Computed values

formula  space group  system  method  remark  energy relative to the Cc order [meV/atom]
MgZn3O4  Cm  -  rigid-ion Morse (force field)  -  -0.332
Nb2AsP  P1  -  DFT (r2SCAN)  -  2.155
ScInAlN$_{3}$  Cm  Cm-ordered, unlike-pair fraction 29%  DFT-PBEsol  doubtful: it includes the strain energy of another functional's geometry  -2.343
SnSi$_{2}$Ge$_{3}$  Cm  ordered Imm2 structure  GFN1-xTB (tight binding)  -  2.749
YGaAlN$_{3}$  Cm  -  DFT (r2SCAN)  doubtful: it includes the strain energy of another functional's geometry  4.053
Cu$_{2}$SnS$_{3}$  Cm  ordered Cm structure  LAK  doubtful: it includes the strain energy of another functional's geometry  79.46